Calculated properties

Within PBEsol, K8CoCuP4 in #10 is found to have a mean Cu–neighbor distance (2 nearest neighbors) of 2.159 Å and a mean Co–neighbor distance (2 nearest neighbors) of 2.119 Å.